First-principles data

According to QSGW, HfVF6 (Fm-3m) (using the HfNbF6 cell parameters) has a theoretical band gap of 7.46 eV.
At the DFT (LDA) level, Li2SrSnTeSe3 (Cm) shows a volume of 25.2 Å³/atom.
At the DFT-HSE06 level, Ca2MgAl3 (R-3m) shows a density of states within about 0.2 eV of the Fermi level of 0.456 states/eV per atom, a shear modulus (Hill average) of 36.61 GPa, a Young's modulus (Hill average) of 87.98 GPa, an elastic constant C11 of 97.23 GPa, an elastic constant C12 of 28.60 GPa and an elastic constant C13 of 20.35 GPa.
At the DFT-r2SCAN level, PtGaGe (F-43m) shows an energy of formation of -0.49 eV/atom.